Computed values

| formula | space group | case | theory | result |
|---|---|---|---|---|
| Cl3Rb5Se | P-62m | - | LDA | conduction-band effective mass 0.43 m₀ |
| Ba2InNbO6 | P4/mmm | - | PBE | E_form -2.55 eV/atom |
| AgAuBiPd | R-3m | P = 20 GPa | r2SCAN | theoretical band gap 0.00 eV |
| Pb4SeTe3 | Pm-3m | using the Ba4Te3Se cell parameters | MACE-MPA-0 (machine-learned potential) | softest optical mode frequency at q = 0 (negative if unstable) -95.87 cm⁻¹ |